First-principles data

Crystal, Case, Functional, Mean Bader charge of the W bonded to it (before the kick) [e]
H-modified W(110) (28.3 H nm⁻² added to the bare surface), "recoil ejection of WH from the surface, collective outward-normal kick to WH, 10 W-W and 4 W-H surface bonds, W 1.73 Å below the highest atom, 0.85 nm² cell, 0 K", DFT-r2SCAN, 0.30